Compound; Symmetry; Method; Density of states within about 0.2 eV of the Fermi level [states/eV per atom]; Mean Fermi velocity [10⁵ m/s]
TaWRu₂; Pmmm; LAK; 1.019; 4.346
hcp Ag; P63/mmc; LDA; 0.286; 12.41